Calculated properties

| Formula | Space group | Case | Functional | Result |
|---|---|---|---|---|
| CaSnO3 | Pnma | 119Sn Mössbauer spectroscopy | r2SCAN | isomer shift (IS) at the Sn site relative to CaSnO3 or SnO2 0.07 mm/s; quadrupolar splitting for Sn 0.15 mm/s; zz component of the Sn electric-field-gradient tensor in its principal axis system -1.63 ×10²¹ V/m²; asymmetry parameter of the electric field gradient at Sn 0.95 |
| C16H12ClNOS | P-1 | - | r2SCAN+rVV10 | hole effective mass m_h* at 15° from [100] 2.4 m_e; hole effective mass at 16° from the normal to the ab plane 10 m_e; hole effective mass at 6° from the normal to the ac plane 18 m_e |